DFT results

- amorphous In-Ga-Zn oxide (In:Ga:Zn = 1:1:2), In atom (with a share of the trapped electrons; neighbours O at 2.11, 2.12 and 2.39 Å; nearest metal Zn at 2.68 Å; 1.38 Å from the defect) at an O vacancy with one H 4.8 Å away (charge -1; as H on metal; the missing O was bonded to 1 In and 2 Zn; the metals nearest to the vacant site are In at 1.4 Å, Zn at 2.0 Å, Zn at 2.5 Å, Zn at 3.1 Å and Zn at 3.3 Å): HSE06 ΔSCF on r2SCAN geometries (remark: not checked against measurements; a learned potential made the glass; metals trap two of the electrons, and in HSE06 such forms are almost never as stable as charge +1; without the cell's charged background, about 0.2 eV higher per unit of positive charge) core-level In 3d binding-energy shift (relative to its element's mean in the defect-free film) -0.64 eV